rev-vdW-DF2 run on otherwise H-terminated Si(111), band of the antisymmetric deformation of SiH3 bonded to Si (2 modes per cell) at the reacting site after the step Si2H6(g) → Si2H5* + H* (at two neighbouring top atoms (bare Si and bare Si)), cell area 1.2 nm² (remark: not checked against measurements; the product may have lower forms) finished: IR band intensity per simulation cell (electric field along the surface normal) = 40 km/mol
rev-vdW-DF2 run on α-cristobalite SiO2(101) with 4.9 single silanols per nm², band of the symmetric C-H stretch of CH3 bonded to Si (3 modes per cell) at the reacting site before the step O-SiMe3* + InMe3 → O-InMe2* + SiMe4 (earlier: SiMe3(NMe2) binds at O-H and loses NMe2 as HNMe2), 1.6 nm² cell (remark: not checked against measurements) finished: IR band intensity per simulation cell (electric field along the surface normal) = 2.5 km/mol
PBEsol run on GaN(0001) with 0.75 ML NH₂ and 0.25 ML NH₃ on the top-layer Ga atoms, band of the torsion of NH2 bonded to Ga (mixed with the Ga-N stretch of NH2 bonded to Ga; the 2nd highest in wavenumber of 4 such; one mode per cell), cell area 1.0 nm² (remark: not checked against measurements; the slab has an unscreened polarization field; rough, from few k-points) finished: total in-plane IR intensity per cell (both components added) = 0.1 km/mol
PBEsol run on bare Ge(100), with buckled dimers (p(2×2)), band of the rock of CH3 bonded to N (mixed with the antisymmetric N-C stretch of CH3 bonded to N; the 3rd highest in wavenumber of 3 such; 7 modes per cell) at the reacting site after the step Hf(NMe2)4 → Hf(NMe2)3* + NMe2*, 1.3 nm² cell (remark: not checked against measurements; another conformer than in r2SCAN+rVV10; the product may have lower forms) finished: IR band intensity per simulation cell (electric field along the surface normal) = 0.6 km/mol